Cd2SeTe (R3m) was studied in HSE06, where its calculated min. direct gap equals 1.042 eV.